Simulation summary

Rh(111) under a methylated silica monolayer that faces it with 4 metal-bound oxygens per Si8O12 cell, low-k insulator, modelled by rev-vdW-DF2 (remark: not checked against measurements; an idealized interface) -> energy gained as the hydroxylated monolayer bonds to the metal and releases H2 (positive if favorable) 0.076 J/m²